Computed values

Na3Eu(CO3)3 [Ama2] by DFT (r2SCAN) => vibrational Helmholtz free energy at 50 K 94 meV atom⁻¹, vibrational Helmholtz free energy at 100 K 92 meV atom⁻¹, vibrational Helmholtz free energy at 200 K 82 meV atom⁻¹, vibrational Helmholtz free energy at 298 K 64 meV atom⁻¹, vibrational Helmholtz free energy at 600 K -21 meV atom⁻¹, vibrational Helmholtz free energy at 1000 K -184 meV atom⁻¹